We ran vdW-DF on HfO2 (#205) (keeping the PtO2 lattice) (remark: doubtful) and found that its hole effective mass (harmonic mean over directions) is 0.978 m_0.

We ran r2SCAN on TiTa2Fe3 (#123) (remark: doubtful: a reported test of magnetic order or of stability may not show what is said of it) and found that its magnetization M is 0.34 μB per atom.

We ran PET-OMat-S (machine-learned potential) on InGa5B2As8 (#160) and found that its ΔEf is -0.06 eV/atom.

We ran PBEsol on VIrCoGe (#99) and found that its ΔEf is -0.17 eV/atom.

When BaGe3O4 (#190) ((10-10) biaxial strain, ε = +1.6%) is calculated with HSE06, the calculated minimum vertical band gap is 3.171 eV.

When HfNi2Si2 (I4/mmm) (-0.5% uniaxial strain along [110]) is calculated with PBEsol+DMFT, the calculated bandgap is 0.00 eV.

When H5PCl2 (#44) is calculated with vdW-DF2 (remark: without LO-TO splitting), the highest phonon wavenumber at q = 0 (without LO–TO splitting) is 2368 cm⁻¹.

We ran LDA on MnCo2Ni (I-4m2) and found that its lowest ω_opt(Γ) (< 0 if imaginary) is 223.5 cm⁻¹.

When Ir7GeSi6 (#123) is calculated with SevenNet-0 (machine-learned potential) (remark: without LO-TO splitting), the highest phonon wavenumber at q = 0 (without LO–TO splitting) is 428 cm⁻¹.

We ran sX-LDA on HfPtVS6 (#149) and found that its magnetization M is 0.12 μB per atom.

When Sc4GeAsTe2 (P2/m) is calculated with PBEsol, the incompressibility is 78 GPa.

When YInN2 (#12) is calculated with SevenNet-l3i5+D3(BJ) (machine-learned potential), the volume per atom is 13.6 Å³/atom.

We ran MACE-MPA-0 (machine-learned potential) on ordered ScW0.5Mo0.5 (#99) (remark: without LO-TO splitting) and found that its highest phonon wavenumber at q = 0 (without LO–TO splitting) is 215 cm⁻¹.

When Hf6CoSe2 (#189) is calculated with PET-OMat-S (machine-learned potential), the ΔEf is -0.56 eV/atom.

We ran AM05 on AuNi3Sn3 (#8) (remark: doubtful: it includes the strain energy of another functional's geometry) and found that its ΔEf is -0.21 eV/atom.

When Nb2W7 (#164) is calculated with optPBE-vdW (remark: doubtful), the density of electronic states g(E) within roughly 0.2 eV on either side of the Fermi level is 0.409 states/eV per atom.